Calculated properties

Q: What does GGA-PBEsol give for diffusion of the pair of substitutional Mg and a vacancy on Al sites along the Σ3 (112)[1-10] symmetric tilt grain boundary in CsCl-type IrAl (remark: not checked against measurements)?
A: The defect segregation energy with respect to bulk IrAl (negative = bound) is 0.28 eV.